DFT results

formula	case	method	nearest-neighbour Cl_ads–Ir_surf distance [Å]
Cl(ads) on Ir(111) predosed with N to 3.9 atoms per nm²	1.03 nm² of surface per periodic cell	rev-vdW-DF2	2.51